Computed values

trigonal Mo3SeBr7 (P3m1, #156)
functional: HSE06
maximum absolute site-projected moment within Mo spheres: 2.27 μB

cubic Sr2AlUO6 (Fm-3m, #225)
functional: HSE06
maximum absolute site-projected moment within U spheres: 0.85 μB

NiCoO3 (P-1)
functional: HSE06
maximum absolute site-projected moment within Ni spheres: 1.65 μB
maximum absolute site-projected moment within Co spheres: 0.91 μB

orthorhombic Li5CrI8 (Cmmm, #65)
functional: HSE06
maximum absolute site-projected moment within Cr spheres: 3.21 μB